With BLYP, we obtain for Mg3Zn5O8 in Pm (Pm order with 46% unlike pairs) (remark: doubtful: it includes the strain energy of another functional's geometry) an energy relative to the Pm ordering with 42% unlike pairs of -0.468 meV per atom.